First-principles data

crystal & space group & theory & absolute difference between majority- and minority-spin VBM energies [eV] & conduction band edge splitting ΔE$_{c}$ between spin channels [eV] \\
\hline
V$_{4}$MnMgO$_{12}$ & C2 & r²SCAN+U & 1.39 & 0.04 \\
TlCr5Se8 & C2/m & r²SCAN & 0.31 & 0.62 \\
nickel titanium trioxide (NiTiO$_{3}$) & P1 & r²SCAN+U & 0.07 & 0.05 \\
Co$_{2}$F$_{5}$ & P$\bar{1}$ & r²SCAN+U & 0.66 & 3.06 \\
V$_{2}$GdK$_{3}$O$_{8}$ & P2$_{1}$/m & r²SCAN & 0.02 & 0.03 \\
Mn$_{5}$TiP$_{6}$O$_{24}$ & P1 & r²SCAN+U & 0.15 & 0.78 \\
IrY$_{6}$I$_{10}$ & P$\bar{1}$ & r²SCAN+rVV10 & 0.09 & 0.64 \\
NiTi$_{2}$P$_{3}$O$_{12}$ & R$\bar{3}$c & r²SCAN+U & 2.77 & 0.67 \\
Na$_{2}$Cu(SO$_{4}$)$_{2}$·6H$_{2}$O & P2$_{1}$/c & r²SCAN+U & 0.13 & 2.64 \\
lithium hexafluororhodate(IV) (Li$_{2}$RhF$_{6}$) & P4$_{2}$/mnm & r²SCAN & 0.36 & 2.26 \\
PdH2S4O14 & P21/c & r²SCAN+rVV10 & 0.67 & 3.15 \\
RuNb$_{3}$P$_{6}$O$_{24}$ & R3 & r²SCAN & 0.41 & 0.18 \\
CaCrP$_{2}$O$_{8}$ & P$\bar{3}$ & r²SCAN+U & 0.21 & 2.01 \\
CaNpP$_{2}$O$_{8}$ & C2 & r²SCAN+U & 0.39 & 0.92 \\
NpTlRbF$_{6}$ & P$\bar{3}$1c & r²SCAN+U & 1.35 & 0.24 \\
EuCuScSeS2 & Cmcm & r²SCAN & 0.94 & 0.01 \\
Cr$_{2}$MnK$_{2}$Se$_{6}$ & C2/m & r²SCAN+rVV10 & 0.14 & 0.73 \\
Y$_{13}$Gd$_{3}$O$_{24}$ & P1 & r²SCAN & 0.04 & 0.03 \\
VNaRb$_{2}$Br$_{6}$ & Fm$\bar{3}$m & r²SCAN+U+rVV10 & 0.18 & 1.22 \\
CeLi$_{2}$KBr$_{6}$ & R3 & r²SCAN+U & 1.23 & 0.85 \\
FeNiNa$_{2}$F$_{7}$ weberite & - & r²SCAN+U & 0.17 & 2.32 \\
CsMgPdCl6 & C2 & r²SCAN+rVV10 & 0.98 & 0.18 \\
Li2MnP2O7 & P21/c & r²SCAN+U & 1.49 & 0.42 \\
CsTi$_{3}$Si$_{2}$O$_{25}$P$_{6}$ & C2/c & r²SCAN+U & 2.92 & 0.02 \\
thallium jarosite (TlFe$_{3}$S$_{2}$O$_{14}$H$_{6}$) & - & r²SCAN+U & 0.09 & 0.19 \\
TiMg$_{30}$CaO$_{32}$ & P4/mmm & r²SCAN+U & 3.99 & 0.04 \\
PuAc$_{3}$Cs$_{3}$O$_{8}$ & R$\bar{3}$m & r²SCAN+U & 0.96 & 0.41 \\
PuAgTlCl$_{5}$ & C2/c & r²SCAN+U & 0.76 & 1.56 \\
Ni$_{2}$Fe$_{3}$VP$_{6}$O$_{24}$ & R3 & r²SCAN+U & 0.00 & 0.01 \\
PdTcF6 & R-3 & r²SCAN & 0.60 & 0.83 \\
SnNpTlCl$_{6}$ & P$\bar{3}$1c & r²SCAN+U & 0.74 & 0.48 \\
C$_{26}$H$_{24}$CoN$_{10}$O$_{4}$S$_{4}$ & P$\bar{1}$ & r²SCAN+rVV10 & 0.43 & 0.00 \\